DFT results

1. gas-phase ion-pair formation e⁻ + c-C5F8 → C5F7⁺ (SMILES F[C]1C(F)=C(F)C(F)(F)C1(F)F) + F⁻ + e⁻, parent molecule: octafluorocyclopentene: r2SCAN-D4//ωB97X-D3(BJ) (remark: not checked against measurements) thermochemical threshold Eth(0 K) 9.65 eV
2. gas-phase dissociative electron attachment e⁻ + HiPr-fmd → CH3CHNHCHNCH(CH3)2⁻ + CH3, parent molecule: N,N'-diisopropylformamidine: ωB97M-V//ωB97X-D3(BJ) (remark: not checked against measurements) thermochemical threshold Eth(0 K) 3.25 eV
3. gas-phase dissociative electron attachment e⁻ + TaCl3(OiPr) → TaCl3⁻ + OiPr: r2SCAN-D4//ωB97X-D3(BJ) (remark: not checked against measurements; a ground state's spin is unsure) thermochemical threshold Eth(0 K) 3.29 eV
4. dissociative electron ionisation of an isolated MoFCl2 molecule into MoFCl⁺, atomic chlorine and 2 outgoing electrons: CCSD(T)//ωB97X-D3(BJ) (remark: not checked against measurements) thermochemical threshold Eth(0 K) 12.73 eV
5. gas-phase dissociative electron attachment e⁻ + GeMe(OMe)3 → Ge(OMe)3 + CH3⁻: ωB97M-V//ωB97X-D3(BJ) (remark: not checked against measurements) thermochemical threshold Eth(0 K) 3.40 eV
6. process e⁻ + AlCl2(NCO) → AlCl2⁻ + NCO (DEA, gas phase): PBE0-D3(BJ)//ωB97X-D3(BJ) (remark: not checked against measurements) thermochemical threshold Eth(0 K) 2.80 eV
7. the gas-phase dissociative ionization e⁻ + Te(OH)(OEt) → Te(OH) + OEt⁺ (rearranged) + 2 e⁻: CCSD(T)//ωB97X-D3(BJ) (remark: not checked against measurements) thermochemical threshold Eth(0 K) 8.77 eV
8. the gas-phase dissociative electron attachment e⁻ + AlHMeCl → AlHMe + Cl⁻: ωB97M-V//ωB97X-D3(BJ) (remark: not checked against measurements) thermochemical threshold Eth(0 K) 1.71 eV
9. the gas-phase dissociative ionization e⁻ + CFClI → CClI + F⁺ + 2 e⁻: ωB97M-V//ωB97X-D3(BJ) (remark: not checked against measurements) thermochemical threshold Eth(0 K) 21.72 eV
10. dissociative electron ionisation of an isolated GaFCl2 molecule giving neutral GaFCl, Cl⁺ and 2 outgoing electrons: CCSD(T)//ωB97X-D3(BJ) (remark: not checked against measurements) thermochemical threshold Eth(0 K) 17.07 eV
11. gas-phase dissociative ionization e⁻ + SiF(OEt) → SiF + OEt⁺ (rearranged) + 2 e⁻: ωB97M-V//ωB97X-D3(BJ) (remark: not checked against measurements) thermochemical threshold Eth(0 K) 11.25 eV
12. gas-phase negative ion formation via e⁻ + WClBr2 → WBr2 + Cl⁻: CCSD(T)//ωB97X-D3(BJ) (remark: not checked against measurements) thermochemical threshold Eth(0 K) 0.83 eV
13. gas-phase dissociative electron attachment e⁻ + AlMe(NH2)2 → AlMe(NH2) + NH2⁻: B2GP-PLYP-D3(BJ)//ωB97X-D3(BJ) (remark: not checked against measurements) thermochemical threshold Eth(0 K) 3.93 eV
14. process e⁻ + IrF(CO)2 → IrF(CO)⁻ + CO (DEA, gas phase): B2GP-PLYP-D3(BJ)//ωB97X-D3(BJ) (remark: not checked against measurements) thermochemical threshold Eth(0 K) -0.47 eV
15. gas-phase dissociative electron attachment e⁻ + MgH(NEtMe) → MgH + NEtMe⁻: CCSD(T)//ωB97X-D3(BJ) (remark: not checked against measurements) thermochemical threshold Eth(0 K) 2.46 eV
16. gas-phase dissociative ionization e⁻ + Zn(acac)2 → Zn(acac)⁺ + acac + 2 e⁻, acac: acetylacetonato: B2GP-PLYP-D3(BJ)//ωB97X-D3(BJ) (remark: not checked against measurements) thermochemical threshold Eth(0 K) 11.19 eV
17. the gas-phase dissociative electron attachment e⁻ + Si(SH)3 → Si(SH)2 + SH⁻: CCSD(T)//ωB97X-D3(BJ) (remark: not checked against measurements) thermochemical threshold Eth(0 K) -0.37 eV
18. dissociative electron ionisation of an isolated WHF4 molecule giving neutral WHF3, F⁺ and 2 outgoing electrons: ωB97M-V//ωB97X-D3(BJ) (remark: not checked against measurements) thermochemical threshold Eth(0 K) 22.31 eV
19. the gas-phase dissociative electron attachment e⁻ + BCl(NEt2) → B(NEt2) + Cl⁻: CCSD(T)//ωB97X-D3(BJ) (remark: not checked against measurements) thermochemical threshold Eth(0 K) 0.13 eV
20. gas-phase dissociative ionization e⁻ + NHiPr → NiPr + H⁺ + 2 e⁻, parent molecule: isopropylaminyl radical: PBE0-D3(BJ)//ωB97X-D3(BJ) (remark: not checked against measurements) thermochemical threshold Eth(0 K) 17.19 eV
21. dissociative electron ionisation of an isolated RhH2Cl molecule giving neutral RhH2, Cl⁺ and 2 outgoing electrons: B2GP-PLYP-D3(BJ)//ωB97X-D3(BJ) (remark: not checked against measurements; a species has a lower, rearranged form) thermochemical threshold Eth(0 K) 16.03 eV
22. gas-phase ion-pair formation e⁻ + SiH3(tBu) → SiH3⁻ + tBu⁺ + e⁻: CCSD(T)//ωB97X-D3(BJ) (remark: not checked against measurements) thermochemical threshold Eth(0 K) 8.80 eV
23. gas-phase negative ion formation via e⁻ + SnFCl3 → SnCl3 + F⁻: PBE0-D3(BJ)//ωB97X-D3(BJ) (remark: not checked against measurements) thermochemical threshold Eth(0 K) 1.20 eV
24. gas-phase dissociative ionization e⁻ + InMe2(SiMe3) → InMe(SiMe3)⁺ + CH3 + 2 e⁻: PBE0-D3(BJ)//ωB97X-D3(BJ) (remark: not checked against measurements) thermochemical threshold Eth(0 K) 7.90 eV
25. gas-phase negative ion formation via e⁻ + SiH2F2 → SiH2F + F⁻: r2SCAN-D4//ωB97X-D3(BJ) (remark: not checked against measurements) thermochemical threshold Eth(0 K) 3.36 eV
26. gas-phase dissociative electron attachment e⁻ + GeCl3(NMe2) → GeCl3 + NMe2⁻: r2SCAN-D4//ωB97X-D3(BJ) (remark: not checked against measurements) thermochemical threshold Eth(0 K) 2.35 eV
27. the gas-phase dissociative ionization e⁻ + PbI4 → PbI3 + I⁺ + 2 e⁻: r2SCAN-D4//ωB97X-D3(BJ) (remark: not checked against measurements) thermochemical threshold Eth(0 K) 11.82 eV
28. gas-phase dissociative electron attachment e⁻ + Ta(NEtMe) → Ta⁻ + NEtMe: r2SCAN-D4//ωB97X-D3(BJ) (remark: not checked against measurements; an atom's spin-orbit lowering may be too small) thermochemical threshold Eth(0 K) 3.44 eV
29. dissociative electron ionisation of an isolated TiHCl3 molecule into TiCl3⁺, atomic hydrogen and 2 outgoing electrons: ωB97M-V//ωB97X-D3(BJ) (remark: not checked against measurements) thermochemical threshold Eth(0 K) 11.19 eV
30. the gas-phase dissociative electron attachment e⁻ + ZnH(vinyl) → ZnH⁻ + C2H3: r2SCAN-D4//ωB97X-D3(BJ) (remark: not checked against measurements) thermochemical threshold Eth(0 K) 2.47 eV
31. gas-phase dissociative electron attachment e⁻ + SnMe2(SiH3) → SnMe(SiH3)⁻ + CH3: r2SCAN-D4//ωB97X-D3(BJ) (remark: not checked against measurements) thermochemical threshold Eth(0 K) 0.24 eV
32. electron-induced cleavage of a free SiH3(CF3) molecule into neutral SiH3, the CF3⁺ fragment ion and 2 outgoing electrons: B2GP-PLYP-D3(BJ)//ωB97X-D3(BJ) (remark: not checked against measurements) thermochemical threshold Eth(0 K) 12.62 eV